First-principles data

monoclinic As2 Ba1 O8 V1 (C2/m, monoclinic), (100) surface, 8.2-Å-thick slab | CHGNet 0.3.0 (machine-learned potential) | surface energy per unit area 0.60 J/m^2
Y3ScIr4 (P4/mmm), (110) surface, 11.6 Å film | vdW-DF2 (remark: doubtful: it includes the strain energy of another functional's geometry) | surface energy per unit area 1.21 J/m^2
Ba3AlN3 (P63/m), (11-20) surface, 8.0 Å film | DFT (r2SCAN) | surface energy per unit area 0.89 J/m^2
tetragonal Ga4 La9 (I4/m, tetragonal), (101) surface, 9.3-Å-thick slab | DFT (r2SCAN) | surface energy per unit area 0.83 J/m^2
rhombohedral C4 Mo1 Ti2 W1 (R3m, rhombohedral), (11-20) surface, 4.6-Å-thick slab | r2SCAN+rVV10+SOC (remark: doubtful: it includes the strain energy of another functional's geometry) | surface energy per unit area 3.50 J/m^2
trigonal Br6 Hg1 Rb1 Sc1 (P312, trigonal), (11-20) surface, 3.5-Å-thick slab | PET-OMAD-S (machine-learned potential) | surface energy per unit area 0.11 J/m^2
Ba2NiO4 (I4/mmm), (001) surface, 6.4 Å film | WC (remark: doubtful: it includes the strain energy of another functional's geometry) | surface energy per unit area 0.38 J/m^2
tetragonal Fe1 Ti2 (I4/mmm, tetragonal), (110) surface, 12.5-Å-thick slab | EAM (force field) | surface energy per unit area 1.62 J/m^2
rhombohedral In2 S1 Sc2 (R-3m, rhombohedral), (11-20) surface, 7.0-Å-thick slab | DFT (LDA) (remark: doubtful: it includes the strain energy of another functional's geometry) | surface energy per unit area 1.04 J/m^2
orthorhombic ordered Ba0.5Sr0.5Al (Cmcm, orthorhombic), (110) surface, 8.8-Å-thick slab | DFT (PBEsol) | surface energy per unit area 0.67 J/m^2
V4Cr5 (I4/mmm), (100) surface, 8.6 Å film | DFT (LDA) (remark: doubtful: it includes the strain energy of another functional's geometry) | surface energy per unit area 4.03 J/m^2
monoclinic Ba2BiSbO6, (010) surface, 9.0-Å-thick slab | DFT (r2SCAN) | surface energy per unit area 1.01 J/m^2
orthorhombic Ag1 Ca2 N1 (Cmcm, orthorhombic), (001) surface, 7.3-Å-thick slab | hybrid DFT (HSE06) (remark: doubtful: it includes the strain energy of another functional's geometry) | surface energy per unit area 0.58 J/m^2
monoclinic Ge1 Se2 Te3 Y6 (C2/m, monoclinic), (010) surface, 18.6-Å-thick slab | WC (remark: doubtful: it includes the strain energy of another functional's geometry) | surface energy per unit area 0.92 J/m^2
tetragonal Co1 Si1 Zr1 (P4/nmm, tetragonal), (100) surface, 16.7-Å-thick slab | hybrid DFT (HSE06) (remark: doubtful: it includes the strain energy of another functional's geometry) | surface energy per unit area 2.55 J/m^2
tetragonal Ca3 La4 (I4/mmm, tetragonal), (101) surface, 7.4-Å-thick slab | BLYP | surface energy per unit area 0.61 J/m^2
monoclinic Cu2 Te3 Zr1 (C2/m, monoclinic), (001) surface, 14.3-Å-thick slab | BEEF-vdW (remark: doubtful: it includes the strain energy of another functional's geometry) | surface energy per unit area 0.35 J/m^2
monoclinic Nb2 Ta8 Zr1 (C2/m, monoclinic), (001) surface, 7.1-Å-thick slab | hybrid DFT (HSE06) (remark: doubtful: it includes the strain energy of another functional's geometry) | surface energy per unit area 2.71 J/m^2
LaCuO3 (Pbcm), (010) surface, 12.6 Å film | HISS (remark: doubtful: it includes the strain energy of another functional's geometry) | surface energy per unit area 1.08 J/m^2
hexagonal Ca1 H1 P1 Zn1 (P6_3mc, hexagonal), (11-20) surface, 7.9-Å-thick slab | HISS (remark: doubtful: it includes the strain energy of another functional's geometry) | surface energy per unit area 0.78 J/m^2
tetragonal Ca1 Mg1 P4 Si2 (I-4, tetragonal), (100) surface, 15.8-Å-thick slab | DFT (LDA) (remark: doubtful: it includes the strain energy of another functional's geometry) | surface energy per unit area 0.94 J/m^2
trigonal O6 Pd2 Zr1 (P-31m, trigonal), (11-20) surface, 7.6-Å-thick slab | SevenNet-l3i5 (machine-learned potential) | surface energy per unit area 1.13 J/m^2
monoclinic Ag2 Al1 (Cm, monoclinic), (010) surface, 7.3-Å-thick slab | DFT (PBEsol) | surface energy per unit area 1.18 J/m^2
tetragonal Cu2 Ga1 La2 (P4/mbm, tetragonal), (101) surface, 3.5-Å-thick slab | optB86b-vdW (remark: doubtful: it includes the strain energy of another functional's geometry) | surface energy per unit area 1.20 J/m^2